Compound, Symmetry, System, Method, Remark, Result
ordered Ge0.6Sn0.4Se0.2Te0.8, Imm2, -, TPSS, doubtful: the gap is so narrow that the bands may be crossed or inverted, theoretical lowest direct bandgap 0.068 eV
Cu2 S3 Sn1, P-3m1, on the lattice of Cd2SnS3, PBEsol, -, density of electronic states g(E) within roughly 0.2 eV on either side of the Fermi level 0.221 states/eV per atom; stiffness matrix element C11 89.59 GPa; stiffness matrix element C12 12.47 GPa; stiffness matrix element C13 -9.35 GPa; stiffness matrix element C33 -1.02 GPa; stiffness matrix element C44 0.65 GPa
Sb2 Si1 Zr6, P-62m, -, r2SCAN, -, K0 122 GPa
Ag1 Li2 Rb1 Te2, P4mm, -, MACE-MPA-0 (machine-learned potential), -, stiffness matrix element C11 48.65 GPa; stiffness matrix element C12 11.47 GPa; stiffness matrix element C13 17.27 GPa; stiffness matrix element C33 35.50 GPa; stiffness matrix element C44 -8.05 GPa
Co5Si3, Cmmm, -, PET-OMat-S (machine-learned potential), -, V/N 11 Å³/atom
Al1 Ga1 Mg4 O7, P6_3/mmc, -, r2SCAN, -, theoretical lowest direct bandgap 3.776 eV
ordered VReS1.5Te2.5, P3m1, -, r2SCAN+rVV10, doubtful, E_f -0.3 eV atom⁻¹
ordered Ba2.5Sr0.5Ti2O7, Amm2, -0.5% uniaxial strain along [001], HLE16, -, theoretical lowest direct bandgap 1.840 eV